| Compound | Case | Theory | Remark | Ga 1s binding energy shift in the initial-state approximation, relative to the Ga mean in the pristine film [eV] | Initial-state Ga 1s core-level shift (CLS) from the same atom's binding energy in the pristine structure [eV] |
|---|---|---|---|---|---|
| Ga$_{2}$O$_{3}$ with an amorphous structure | Ga atom (neighbours O at 1.86, 1.88, 1.91, 1.94 and 2.07 Å; nearest metal Ga at 2.80 Å; 2.57 Å from the defect) at interstitial H (charge +1; as a hydroxyl; nearest metals Ga at 2.5 Å, Ga at 2.6 Å, Ga at 2.6 Å, Ga at 3.2 Å and Ga at 3.3 Å) | r2SCAN | not checked against measurements; a learned potential made the glass; without the cell's charged background, about 0.2 eV higher per unit of positive charge; with the core hole its sign may differ | 0.10 | 0.21 |
| amorphous 1:2:1 indium-gallium-zinc oxide | Ga atom (neighbours O at 1.81, 1.86 and 1.88 Å; H at 1.58 Å; nearest metal In at 3.04 Å; 1.58 Å from the defect) at an O vacancy holding one H (charge -1; as H on metal; the missing O was bonded to 1 In and 2 Ga; nearest metals Ga at 1.9 Å, In at 2.5 Å, Ga at 2.7 Å, In at 3.0 Å and In at 3.6 Å) | r2SCAN | not checked against measurements; a learned potential made the glass; metals trap two of the electrons, and in HSE06 such forms are almost never as stable as charge +1; includes a lasting rearrangement of the glass; without the cell's charged background, about 0.2 eV higher per unit of positive charge; with the core hole its sign may differ | -0.08 | -0.08 |
| amorphous 1:3:6 indium-gallium-zinc oxide | Ga atom (bonded to 4 O; 3.05 Å from the defect) at an O vacancy holding two H (charge 0; as two H on metals; the missing O was bonded to 1 In, 1 Ga and 1 Zn; nearest metals Ga at 2.2 Å, Zn at 2.2 Å, In at 2.3 Å, Zn at 3.3 Å and Zn at 3.5 Å) | r2SCAN | not checked against measurements; a learned potential made the glass; with the core hole its sign may differ | -0.47 | 0.02 |
| amorphous InGaZnO4 of low density (4.75 g/cm³) | Ga atom (bonded to 5 O; 3.51 Å from the defect) at an O vacancy (charge 0; the missing O was bonded to 1 In, 1 Ga and 2 Zn; nearest metals Zn at 2.1 Å, Ga at 2.2 Å, In at 2.3 Å, Zn at 2.4 Å and Zn at 3.0 Å) | r2SCAN | not checked against measurements; a learned potential made the glass; with the core hole its sign may differ | -0.10 | 0.01 |
| amorphous 3:1:2 indium-gallium-zinc oxide | Ga atom (bonded to 4 O; 3.21 Å from the defect) at an O vacancy holding one H (charge +1; as H on metal; the missing O was bonded to 1 In, 1 Ga and 2 Zn; nearest metals Zn at 2.0 Å, Zn at 2.0 Å, In at 2.5 Å, Ga at 2.9 Å and Ga at 3.2 Å) | r2SCAN | not checked against measurements; a learned potential made the glass; without the cell's charged background, about 0.2 eV higher per unit of positive charge; with the core hole its sign may differ | 0.00 | 0.07 |
| amorphous Ga-Zn oxide (Ga:Zn = 5:1) | Ga atom (bonded to 4 O; 3.33 Å from the defect) at interstitial H (charge -1; as a hydroxyl; nearest metals Ga at 2.3 Å, Ga at 2.4 Å, Ga at 2.4 Å, Ga at 2.9 Å and Ga at 3.0 Å) | r2SCAN | not checked against measurements; a learned potential made the glass; metals trap two of the electrons, and in HSE06 such forms are almost never as stable as charge +1; without the cell's charged background, about 0.2 eV higher per unit of positive charge; with the core hole its sign may differ | 0.00 | -0.14 |
| amorphous indium gallium oxide with an atomic In:Ga ratio of 1:1 | Ga atom (bonded to 4 O; 3.72 Å from the defect) at an O vacancy (charge 0; the missing O was bonded to 3 In; nearest metals In at 1.8 Å, In at 2.0 Å, In at 2.0 Å, Ga at 3.2 Å and In at 3.6 Å) | r2SCAN | not checked against measurements; a learned potential made the glass; with the core hole its sign may differ | -0.07 | 0.10 |
| amorphous indium gallium oxide with an atomic In:Ga ratio of 1:2 | Ga atom (bonded to 4 O; 3.15 Å from the defect) at interstitial H (charge +1; as a hydroxyl; nearest metals Ga at 2.4 Å, Ga at 2.5 Å, In at 2.6 Å, In at 2.9 Å and In at 3.1 Å) | r2SCAN | not checked against measurements; a learned potential made the glass; without the cell's charged background, about 0.2 eV higher per unit of positive charge; with the core hole its sign may differ | 0.47 | 0.43 |
| amorphous 1:4:1 indium-gallium-zinc oxide | Ga atom (bonded to 5 O; 3.78 Å from the defect) at interstitial H (charge -1; as a hydroxyl; nearest metals Ga at 2.4 Å, Ga at 2.5 Å, In at 2.6 Å, Ga at 2.7 Å and In at 2.9 Å) | r2SCAN | not checked against measurements; a learned potential made the glass; metals trap two of the electrons, and in HSE06 such forms are almost never as stable as charge +1; includes a lasting rearrangement of the glass; without the cell's charged background, about 0.2 eV higher per unit of positive charge; with the core hole its sign may differ | -0.35 | -0.31 |
| amorphous 1:3:2 indium-gallium-zinc oxide | Ga atom (bonded to 4 O; 3.10 Å from the defect) at an O vacancy holding one H (charge -1; as H on metal; the missing O was bonded to 3 Ga; nearest metals Ga at 1.6 Å, Ga at 1.8 Å, Ga at 2.1 Å, Ga at 3.4 Å and Ga at 3.6 Å) | r2SCAN | not checked against measurements; a learned potential made the glass; metals trap two of the electrons, and in HSE06 such forms are almost never as stable as charge +1; without the cell's charged background, about 0.2 eV higher per unit of positive charge; with the core hole its sign may differ | 0.13 | 0.00 |
| amorphous gallium zinc oxide with an atomic Ga:Zn ratio of 1:1 | Ga atom (bonded to 4 O; 3.77 Å from the defect) at an O vacancy (charge +2; the missing O was bonded to 1 Ga and 3 Zn; nearest metals Zn at 2.0 Å, Zn at 2.3 Å, Zn at 2.5 Å, Ga at 3.2 Å and Ga at 3.2 Å) | r2SCAN | not checked against measurements; a learned potential made the glass; includes a lasting rearrangement of the glass; without the cell's charged background, about 0.2 eV higher per unit of positive charge; with the core hole its sign may differ | 0.31 | 0.07 |
| amorphous gallium zinc oxide with an atomic Ga:Zn ratio of 1:5 | Ga atom (bonded to 4 O; 3.48 Å from the defect) at interstitial H (charge -1; as H on metal; nearest metals Zn at 1.6 Å, Zn at 1.8 Å, Zn at 1.9 Å, Zn at 3.3 Å and Zn at 3.4 Å) | r2SCAN | not checked against measurements; a learned potential made the glass; usually not the lowest form at this charge; without the cell's charged background, about 0.2 eV higher per unit of positive charge; with the core hole its sign may differ | -0.36 | 0.07 |
| amorphous 4:1:1 indium-gallium-zinc oxide | Ga atom (bonded to 4 O; 3.50 Å from the defect) at interstitial H (charge -1; as H on metal; nearest metals In at 1.9 Å, In at 2.1 Å, In at 2.9 Å, In at 3.0 Å and Zn at 3.4 Å) | r2SCAN | not checked against measurements; a learned potential made the glass; usually not the lowest form at this charge; without the cell's charged background, about 0.2 eV higher per unit of positive charge; with the core hole its sign may differ | -0.21 | -0.09 |
| amorphous gallium zinc oxide with an atomic Ga:Zn ratio of 2:1 | Ga atom (bonded to 4 O; 3.51 Å from the defect) at interstitial H (charge -1; as H on metal; nearest metals Ga at 1.6 Å, Zn at 1.8 Å, Ga at 2.9 Å, Ga at 3.2 Å and Zn at 3.2 Å) | r2SCAN | not checked against measurements; a learned potential made the glass; usually not the lowest form at this charge; includes a lasting rearrangement of the glass; without the cell's charged background, about 0.2 eV higher per unit of positive charge; with the core hole its sign may differ | -0.06 | -0.12 |
| amorphous 2:1:1 indium-gallium-zinc oxide | Ga atom (bonded to 5 O; to 4 O without the defect; 3.96 Å from the defect) at interstitial H (charge -1; as H on metal; nearest metals In at 1.8 Å, Zn at 1.9 Å, Zn at 1.9 Å, Zn at 2.3 Å and Ga at 3.2 Å) | r2SCAN | not checked against measurements; a learned potential made the glass; usually not the lowest form at this charge; without the cell's charged background, about 0.2 eV higher per unit of positive charge; with the core hole its sign may differ | -0.33 | -0.17 |
| amorphous In-Ga-Zn oxide (In:Ga:Zn = 2:3:1) | Ga atom (bonded to 4 O; 2.89 Å from the defect) at an O vacancy holding one H (charge +1; as H on metal; the missing O was bonded to 1 In and 2 Ga; nearest metals Ga at 1.8 Å, In at 2.2 Å, Ga at 2.9 Å, Ga at 3.4 Å and Ga at 3.6 Å) | r2SCAN | not checked against measurements; a learned potential made the glass; includes a lasting rearrangement of the glass; without the cell's charged background, about 0.2 eV higher per unit of positive charge; with the core hole its sign may differ | -0.18 | -0.08 |